Simulation summary

Formula	Space group	System	Theory	Remark	Result
PdAuAg	C2	(100) surface, 6.9 Å film	HSE06 hybrid DFT	-	work function 4.88 eV
cubic CoGaSn	F-43m	substitutional Pb on the Ga site (Pb_Ga), 1 in every 8 substituted	DFT (PBEsol)	-	density of states within about 0.4 eV of the Fermi level 0.714 states/eV per atom
tetragonal Ni₅GaBi	P4/mmm	neutral Bi on the Ni site (Bi_Ni) (12-fold site), 28-atom simulation cell, with respect to the elemental phases	DFT-LDA	doubtful: it includes the strain energy of another functional's geometry	defect formation energy 3.29 eV
rhombohedral SrPd₂In	R-3m	-	DFT (PBEsol)	-	elastic constant C33 62.93 GPa; elastic constant C44 17.13 GPa; Poisson's ratio (Hill average) 0.291; longitudinal speed of sound in a polycrystal 3.479 km/s; transverse speed of sound in a polycrystal 1.888 km/s; elastic Debye temperature 219.9 K
tetragonal HfAg₃	P4/nmm	-	r2SCAN meta-GGA	-	volume 18.5 Å³/atom
Mn2CoSb	F-43m	neutral Sb vacancy, 32-atom cell	r2SCAN meta-GGA	doubtful: the run may have ended in a false, metastable or unconverged electronic or spin state	density of states within about 0.4 eV of the Fermi level 0.532 states/eV per atom; spin polarisation near the Fermi level -25.11 %; net spin moment of the cell 69.14 μB; largest spin moment on one atom 3.956 μB
fluorite-type americium dioxide	-	neutral O vacancy (V_O), 24-site supercell	DFT (PBEsol)	doubtful	density of states within about 0.4 eV of the Fermi level 0.978 states/eV per atom; spin polarisation near the Fermi level 100 %
Co3Si2	P-3m1	Al substituting for Si, 1 in 12	mBEEF	doubtful: it includes the strain energy of another functional's geometry	substitution energy 0.74 eV